Computed values

In the lab, unstrained SnO2 (P42/mnm) shows a band gap of 3.6 eV (bulk).
Q: What does HSE06 give for rutile SnO2 (P42/mnm) (+1.6% uniaxial strain along [110], other dimensions held)?
A: The calculated smallest direct gap is 2.764 eV, the energy relative to the unstrained cell is 3.902 meV/atom and the uniaxial stress, positive in tension is 6.322 GPa.

Task: estimate the HSE06 result for In3Al3As5Sb (No. 156).
Answer: calculated smallest direct gap 0.195 eV